HfRuSi (space group Pnma) was studied in PBEsol, where its V/N equals 16 Å³/atom.